First-principles data

At the DD-PBE0 on HSE06 geometries level, B on Si's site next to interstitial Cr in diamond cubic Si (space group Fd-3m) (charge 0, spin 5/2, about C3v symmetry, nucleus: Si with 4 Si at 2.36 to 2.41 Å and 1 Cr at 2.79 Å, 2.79 Å from the atom with the most spin, mean of 3 alike) (remark: the isotropic part lacks core polarization) shows a ²⁹Si isotropic hyperfine coupling constant of -0.07 MHz and an axial component b of the ²⁹Si hyperfine tensor (A∥ = a + 2b) of -1.41 MHz.
At the PBEsol on HSE06 geometries level, the B–O complex (B_C–O_C) in 4H-carborundum (4H polytype, charge 0, spin 1/2, on the hexagonal site of C and the quasi-cubic site of C, about Cs symmetry, nucleus: Si with 4 C at 1.86 to 1.89 Å, 2.9 Å from the atom with the most spin, mean of 2 alike) (remark: the isotropic part lacks core polarization) shows a ²⁹Si isotropic hyperfine coupling constant of -39.6 MHz and an axial component b of the ²⁹Si hyperfine tensor (A∥ = a + 2b) of -1.56 MHz.